Simulation summary

Task: estimate the r2SCAN meta-GGA result for HfBaGe₃O₉ (space group P6̄c2).
Answer: hole self-trapping energy 0.88 eV and position of the hole polaron level relative to the valence band edge 2.32 eV

Q: What does r2SCAN0 give for Li2LaGaO4 (space group I-42m)?
A: The calculated min. direct gap is 7.27 eV, the ρ is 5.23 g cm⁻³ and the decomposition energy ΔE_d (compound minus competing phases) is 8 meV/atom.

Task: estimate the r2SCAN meta-GGA result for CuPt₂Pd₂ (space group R3̄m).
Answer: net spin moment 0.00 μ_B/atom

Q: What does r2SCAN+U with independent particles and HSE06's gap, at 589 nm give for Ti₁₁Ca₁₂H₂O₃₃ (space group P1) (gap: HSE06, wavelength: 589, thickness: 500)?
A: The n at 589 nm (for ħω < direct E_g) is 2.24 and the birefringence at 589 nm (if below the direct band gap) is 0.024.

Task: estimate the r2SCAN+rVV10 result for the CuAgKSbS₄(101) surface (space group I4̄).
Answer: surface energy σ 0.34 J/m^2

Task: estimate the r2SCAN meta-GGA result for a neutral Si vacancy in SiAsH (space group P3m1) (Si-rich).
Answer: ΔE_f 2.22 eV

Task: estimate the r2SCAN meta-GGA result for V₇Sc₃C₈ (space group I4/m).
Answer: average volume per atom 10.9 Å³/atom

Q: What does r2SCAN meta-GGA give for Ti₃₂GaO₁₆ (space group R3m)?
A: The E_form is -1.92 eV per atom.

Task: estimate the r2SCAN+rVV10 result for Bi₃Ca₅ (space group P6₃/mcm).
Answer: E_form -1.04 eV per atom

Q: What does r2SCAN meta-GGA give for the PtTa(100) surface (space group Pmma)?
A: The work function φ is 4.91 eV.

Task: estimate the r2SCAN meta-GGA result for ZrMgAs₂ (space group P3̄m1).
Answer: ρ 5.28 g cm⁻³, E_coh 4.29 eV per atom and total density of states (TDOS) at E_F 0.218 per eV per atom

Task: estimate the r2SCAN meta-GGA result for Mn2TaAl (space group Fm-3m).
Answer: bulk modulus B 112 GPa